Simulation summary

When Hf₆CuAs₂ (101̄0) (space group P6̄2m) (19.0 Å thin film) is calculated with PBEsol, the surface energy is 1.92 J/m².
When Ta₅Mo (101̄0) (space group P3̄m1) (4.0 Å thin film) is calculated with r2SCAN+SOC (remark: doubtful: it includes the strain energy of another functional's geometry), the surface energy is 3.02 J/m².
When Nb₄Pd₃PtGe₄ (space group Pm) is calculated with r2SCAN+SOC, the density of states within about 0.4 eV of the Fermi level is 0.543 states/eV per atom and the energy of mixing from NbPtGe and NbPdGe in the Pnma structure is -3.899 meV/atom.
We ran HSE06 on In at the Ta position in Ta₂O₅ (tantalum(V) oxide) (space group Cmmm) (on 1 of 12 sublattice sites) (remark: doubtful: it includes the strain energy of another functional's geometry) and found that its substitution energy is 10.41 eV.
When In at the Pb position in NaAuPbSe₂ (space group P1̄) (on 1 of 6 sublattice sites) is calculated with r2SCAN, the calculated widest gap near the Fermi level is 0.509 eV and the calculated gap between filled and empty levels is 0.000 eV.
We ran r2SCAN+D3(BJ) on the (110) surface of Al2PSb (space group I-42d) (6.2 Å film) and found that its surface energy is 0.98 J/m².
When RbBeCl₃ (010) (space group Cmc2₁) (6.9 Å thin film) is calculated with HSE12s, the calculated smallest direct gap is 6.597 eV.
When Nb₂Ni₇ (space group C2/m) is calculated with HSE06 (remark: doubtful: this method may have relaxed the cell to another structure than the given one), the formation energy is -0.13 eV per atom.
When a neutral N interstitial in MoCuAl2 (space group Cmmm) (32-atom cell) is calculated with r2SCAN, the density of states within about 0.4 eV of the Fermi level is 0.348 states/eV per atom.
When Fe₆Pt₅Ni (space group Immm) is calculated with PET-OMat-S (machine-learned potential), the bulk modulus is 182 GPa.
When a neutral vacant Te site (next to 4 Zn) in HgZn₃STe₃ (space group Amm2) (cell size N_atoms = 32) is calculated with LDA, the calculated widest gap near the Fermi level is 0.414 eV and the calculated gap between filled and empty levels is 0.414 eV.
When neutral O at an interstitial site in In₂AlP₂As (space group Cm) (cell size N_atoms = 36) is calculated with GW (G0W0 from PBE), the calculated widest gap near the Fermi level is 1.506 eV and the calculated gap between filled and empty levels is 1.506 eV.